Calculated properties

Cs$_{4}$ZnP$_{2}$ (R$\bar{3}$m), (0001) in-plane biaxial strain of -0.8%; SevenNet-l3i5+D3(BJ) (machine-learned potential); volume per atom 43 Å³ per atom